First-principles data

the second transition state in the aqueous cleavage of the Si-N bond of Si(OH)3-NHSi(OH)3 (a cluster model of silicon nitride) by OH⁻, 3 further explicit waters, etchant at 1 mol/L, associative path; at this point: H transfer | B3LYP-D4/C-PCM | r(Si–N_leaving): 1.933 Å | imaginary frequency (absolute value): 1071 cm-1
P2 Rh3 (P-4m2, No. 115) | rev-vdW-DF2 (remark: not checked against measurements; has imaginary modes) | ΔGf at T = 200 °C (harmonic, reference states: solid Rh, black P): -0.672 eV atom⁻¹ | ΔGf at T = 300 °C (harmonic, reference states: solid Rh, black P): -0.674 eV atom⁻¹ | ΔGf at T = 400 °C (harmonic, reference states: solid Rh, black P): -0.676 eV atom⁻¹
α-Al2O3 (R-3c), As on Al's site, charge -1, spin 1/2, about C3 symmetry, nucleus: O with 4 Al at 1.87 to 1.99 Å, 2.9 Å from the atom with the most spin, mean of 3 alike | r²SCAN on HSE06 geometries (remark: in a test radical the isotropic part was over 25% off the all-electron value) | isotropic part of the ¹⁷O hyperfine tensor: -23.5 MHz | ¹⁷O anisotropic hfi parameter (A∥ − a)/2: -3.97 MHz
Si(CH3)3(OC(CH3)(CHC(CH3)(O)))* on Co(0001) | rev-vdW-DF2 (remark: this method missed its lab check on binding energies) | ΔG_ads (harmonic approximation, 200 °C, 10 Pa): -0.32 eV | ΔG_ads (harmonic approximation, 300 °C, 10 Pa): 0.02 eV | ΔG_ads (harmonic approximation, 400 °C, 10 Pa): 0.36 eV
Mo3 Si1 (Pm-3n, No. 223), molybdenum atoms randomly occupying silicon lattice sites, defect-to-lattice-site ratio 3.1:100, corresponding to 12% of the silicon positions | PBEsol | typical spacing from one silicon atom to the closest other silicon atom: 4.20 Å | typical distance d(Si–Mo) to the closest Mo atom: 2.70 Å | typical spacing from one molybdenum atom to the closest other molybdenum atom: 2.43 Å
adsorbate-free Cu (111) facet, surface Cu atom (bonded to 9 Cu, and to Ga of the adsorbate; level with the adsorbate-free surface's top heavy atom; one of 3 alike) beside intact adsorbed GaCl, adsorption density 1.14 nm⁻² | PBEsol ΔSCF on r²SCAN+rVV10 geometries (remark: its lab check passed, but had no case like this) | Cu 2p3/2 core-level binding energy (CLBE, Fermi-level reference, aligned to one measured peak): 932.93 eV | EB(Cu 2p3/2) − EB(substrate Cu 2p3/2): 0.12 eV
Al(N(CH3)2)3F adsorbed on the Al-terminated Al3Ta(110) surface | optB88-vdW//rev-vdW-DF2 (remark: the same calculation in rev-vdW-DF2 missed its lab check) | reaction energy of formation from solid aluminum and the gases CH4, NH3, HF and H2: -0.11 eV
a-SiO2 slab with 4.1 surface OH per nm², reaction [C4H7O2]* + Ru(EtCp)2 → EtCp* + [C4H7O2]Ru(EtCp) (Ru(EtCp)2 = bis(ethylcyclopentadienyl)ruthenium) at a full inhibitor layer of butanoic acid (bound by nPrCOOH + OH* → C4H7O2* + H2O; 3.4 per nm²), A = 1.45 nm² per cell | ωB97M-V//r²SCAN+rVV10 (remark: not checked against measurements; one patch of a glass that a learned potential made; the separated products may be too high; the slab has a lower form) | ΔE_rxn (separated reactants → separated products): 3.31 eV
gaseous Co(acac), name: (acetylacetonato)cobalt | r²SCAN-D4//ωB97X-D3(BJ) (remark: not checked against measurements) | vertical ionization energy: 6.80 eV | adiabatic IP: 6.61 eV | vertical electron affinity: 0.60 eV | adiabatic electron affinity (EA_a): 0.59 eV
wurtzite CoO(0001) with 5.7 bridging OH per nm² (a model of cobalt's native oxide), reaction Ru(EtCp)2 → C14H17Ru* + H* (by C-H scission, and then H2O leaves to the gas; Ru(EtCp)2 = bis(ethylcyclopentadienyl)ruthenium) at a full inhibitor layer of acetylacetone (enol) (bound by Hacac + OH* → C5H7O2* + H2O; 2.8 per nm²), less one molecule per cell,, 1.40 nm² cell, gas at 10 Pa | transition-state theory on HSE06-D3(BJ)//r²SCAN+rVV10 (remark: not checked against measurements; an unconfirmed saddle; with estimated vibrations) | common logarithm of the net per-site reaction rate in s⁻¹ at 150 °C, competition from other reactions ignored: -10.6 | common logarithm of the net per-site reaction rate in s⁻¹ at 250 °C, competition from other reactions ignored: -8.0 | common logarithm of the net per-site reaction rate in s⁻¹ at 350 °C, competition from other reactions ignored: -6.3
Ni_Hf defect in a free-standing 1T-HfS2 monolayer | HSE06 (remark: such values missed their lab check) | (0/+) donor level above the valence band: 0.24 eV | (0/+) donor level below the conduction band: 1.94 eV | defect level ε(+1/0) with respect to the vacuum level: -6.81 eV | (-/0) acceptor level above the valence band: 0.83 eV | (-/0) acceptor level below the conduction band: 1.36 eV | defect level ε(0/-1) with respect to the vacuum level: -6.23 eV
β-Si3N4 (P63/m), interstitial Ta, charge +3, spin 1, about S6 symmetry, nucleus: N with 3 Si at 1.78 to 1.80 Å and 1 Ta at 2.34 Å, 2.34 Å from the atom with the most spin, mean of 6 alike | HSE06 | site-projected net spin of p character (PAW sphere): -0.007 electrons